Ir3CuN (Pm-3m, cubic) | DFT-PBEsol | electronic DOS in a window of about ±0.2 eV centered on the Fermi energy 0.682 states/eV per atom | modulus of rigidity (Hill average) 89.69 GPa | VRH-averaged elastic modulus E 244.2 GPa | elastic modulus C11 467.1 GPa | elastic modulus C12 206.1 GPa | elastic modulus C44 69.51 GPa